With r2SCAN, we obtain for YCu2Al [Fm-3m] a mass density of 6.09 g/cm3, an E_hull (compound itself excluded from the hull) of 53 meV per atom, a cohesive energy of 4.23 eV per atom and a total DOS at the Fermi energy of 0.34 per eV per atom.
With r2SCAN, we obtain for K2CdSnS4 [I-4] a mass density of 3.15 g/cm3, an E_hull (compound itself excluded from the hull) of 14 meV per atom and a cohesive energy of 3.25 eV per atom. As measured, K2CdSnS4 (monoclinic) has a density of 3.209 g/cm³ (X-ray density).